GGA-PBEsol run on rhombohedral LaBiFe2O6 [R32, no. 155], (0001) biaxial strain, ε = -2.4% finished: average DOS within approximately ±0.2 eV of the Fermi level = 0.576 states/eV per atom, spin polarization P close to the Fermi level = -59.22 %, largest local magnetic moment (spin contribution) = 2.472 μB, ⟨σ_∥⟩ (tension positive) = -7.013 GPa
vdW-DF-cx run on 1T-TiSe2 finished: average DOS within approximately ±0.2 eV of the Fermi level = 0.283 states/eV per atom, average Fermi velocity = 3.715 10⁵ m/s
r²SCAN run on trigonal WPd2NiSi2 [P3m1, no. 156] finished: average DOS within approximately ±0.2 eV of the Fermi level = 0.587 states/eV per atom
GGA-PBE run on HfReS2Se2 [P-6m2], +1.2% biaxial strain in the (0001) plane finished: average DOS within approximately ±0.2 eV of the Fermi level = 0.381 states/eV per atom
PBE+SOC run on AuNiPdSn [P3m1], +1.2% biaxial strain in the (11-20) plane finished: average DOS within approximately ±0.2 eV of the Fermi level = 0.516 states/eV per atom, average Fermi velocity = 4.472 10⁵ m/s
GGA-PBE run on monoclinic Ni3Sn4 [C2/m, no. 12] finished: average DOS within approximately ±0.2 eV of the Fermi level = 0.441 states/eV per atom
GGA-PBEsol run on rhombohedral HfZr3WC5 [R3m, no. 160], +1.5% uniaxial strain parallel to [11-20] finished: average DOS within approximately ±0.2 eV of the Fermi level = 0.234 states/eV per atom, strain energy E_s = 3.607 meV/atom, axial stress under uniaxial loading (tensile positive) = 6.368 GPa
DFT-LDA run on cubic NaIn3 [Pm-3m, no. 221], in the NaPb3 lattice (remark: doubtful: the k-mesh, or the interpolation on it, may be too coarse) finished: average DOS within approximately ±0.2 eV of the Fermi level = 0.535 states/eV per atom